tetragonal Cs2TaBr4I2 (I4/mmm) by DFT (r2SCAN) => theoretical E_gap 0.00 eV
Ag4Au4Al (Cm), +2% biaxial strain in the (001) plane by hybrid DFT (HSE06) => theoretical E_gap 0.00 eV
hexagonal MoS2 (P63mc) by HSE06+D3(BJ) => theoretical E_gap 0.00 eV
tetragonal ordered GeTe0.5Se0.5 (P4/mmm), uniaxially strained by +1% along [110], zero transverse strain by TASK => theoretical E_gap 0.00 eV
pyrite-type PtN2, (111)-plane biaxial strain: -0.5% by hybrid DFT (HSE06) => theoretical E_gap 2.69 eV
triclinic ordered GaSe0.75S0.25 (P1), ordered Cm structure with 39% unlike-atom pairs by PBEsol+D3(BJ) => theoretical E_gap 1.09 eV
Cs2KSbF6 (Fm-3m) by hybrid DFT (HSE06) => theoretical E_gap 5.36 eV
rhombohedral HgMg4Se2Te3 (R3m), -1.6% uniaxial deformation along [11-20] by GW (G₀W₀@r2SCAN) => theoretical E_gap 1.75 eV
epsilon-Ag3Sn, (100)-plane biaxial strain: -2% by HISS => theoretical E_gap 0.00 eV; vs measured: unstrained Ag3Sn (Pmmn): band gap = 0 eV (a metal, no gap)
cubic LiTiRhPb (F-43m) by LDA (VWN) => theoretical E_gap 1.01 eV
orthorhombic Ag3Al5 (Pmmm) by DFT-PBEsol => theoretical E_gap 0.00 eV
tetragonal KGaTe2 (I-42d) by DFT (r2SCAN) => theoretical E_gap 1.80 eV
CH7N7O4 (Pc), -2% biaxial strain in the (001) plane by HSE06+D3(BJ) (remark: doubtful: the cell isn't fully relaxed) => theoretical E_gap 3.93 eV
hexagonal UNiGa (P-62m) by PBEsol+SOC => theoretical E_gap 0.00 eV; vs measured: band gap = 0 eV (a metal, no gap)
orthorhombic KTlAu2I4 (I222) by MN12-SX => theoretical E_gap 3.37 eV
cubic YOH (F-43m), at the lattice parameters of LaOH by hybrid DFT (HSE06) => theoretical E_gap 4.62 eV; vs measured: YOH (fcc): optical gap = 3.6 eV (film, direct allowed transitions, approximate value)
triclinic C14H8Fe2N6O4S4 (P-1), 6 GPa by r2SCAN+D3(BJ) => theoretical E_gap 1.41 eV
cubic InSe (Pm-3m), at the lattice parameters of InTe by DFT (LDA) => theoretical E_gap 0.00 eV; vs measured: unstrained InSe (phase not stated): band gap = 1.25 eV
trigonal Hf3Ta2NbN6 (P3m1) by DFT (r2SCAN) => theoretical E_gap 0.00 eV
orthorhombic Cu2PtNiAl4 (Imma) by optPBE-vdW => theoretical E_gap 0.00 eV
monoclinic Cu2CdSiS2Te2 (C2) by hybrid DFT (HSE06) => theoretical E_gap 1.63 eV
rhombohedral CrNiF6 (R-3), (0001)-plane biaxial strain: -1% by r2SCAN0 => theoretical E_gap 3.69 eV
cubic Y3InN (Pm-3m), at the lattice parameters of Y3TiN by r2SCAN+SOC => theoretical E_gap 0.00 eV
rhombohedral In3Ga4Sb3As4 (R3m), (10-10)-plane biaxial strain: -3% by DFT (r2SCAN) => theoretical E_gap 0.00 eV